Calculated properties

N on O's site in amorphous InGaZnO4, Fermi level at the conduction band minimum, against ½N2 and ½O2 by HSE06 hybrid DFT (remark: a learned potential made the glass; not checked against measurements, and a related check on crystals missed; a single hole may be bound too weakly) -> SD of E_form over sites (charge state 0) 0.21 eV